Calculated properties

[DFT (PBEsol)] Zr3PtPd2Al3 (P-62m), (10-10) slab, 11.9 Å thick layer: electron work function = 3.7 eV
[r2SCAN meta-GGA] Sc2Ir3Ga (P-3m1), (10-10) slab, 11.5 Å thick layer: mean NN distance = 2.611 angstrom, film thickness measured between the outermost atomic centers = 10.42 angstrom, minimum distance between any two atoms = 2.486 angstrom
[HSE06 hybrid DFT] RbKCdSi (Amm2): computed band gap Eg = 0.5 eV
[DFT (PBEsol)] SrGa2Al (Pnma) (remark: without LO-TO splitting): highest optical phonon frequency at Γ = 293 cm^-1